First-principles data

| formula | case | functional | barium–carboxyl oxygen bond length [Å] | shortest Ba–O(aqua) bond length [Å] | longest Ba–OH2 bond length [Å] |
|---|---|---|---|---|---|
| [Ba(C$_4$H$_5$O$_6$)(H$_2$O)$_8$]+ (solvent: water) | tricapped trigonal prismatic, singlet, ligand bound by 1 carboxyl O, protonated at alcohol O ×2 and carboxyl O; ligand, in any protonation state: L-tartrate | B3LYP-D4/C-PCM with no outer waters | 2.819 | 2.831 | 2.983 |